DFT results

Formula & Symmetry & Case & Theory & Remark & Kinetic energy distribution (KED) fraction for the O atom in the defect & Fraction of the mode's kinetic energy on one O atom 1.45 Å from the defect O atom & Fraction of the mode's kinetic energy on one O atom 1.51 Å from the defect O atom \\
\hline
monoclinic HfO2 & P21/c & (O_i + Sn_Hf) complex, charge +2, C1 symmetry, local vibrational mode: the only one & DFT (r2SCAN) & may lie within the host's longitudinal optical band & 0.48 & 0.34 & 0.14 \\